First-principles data

reaction Rh(CH2CHCHCH2)(Cp)* → Rh(cyclo[CCHCHCHCH])(CH2CHCHCH2)* + H* on Rh(111) precovered with 1.9 (Cp) per nm², periodic surface cell of 1.57 square nanometres
functional: harmonic transition-state theory on rev-vdW-DF2
remark: this method missed its lab check on clean surfaces' barriers; an adsorbate's ring lies on the surface, and has nearly left its metal; an adsorbed state may be short-lived; may be too fast, as any rise to the separated fragments isn't counted
log10 of the forward rate constant in s⁻¹ (200 °C): 8.4
log10 of the forward rate constant in s⁻¹ (300 °C): 9.1
log10 of the forward rate constant in s⁻¹ (400 °C): 9.7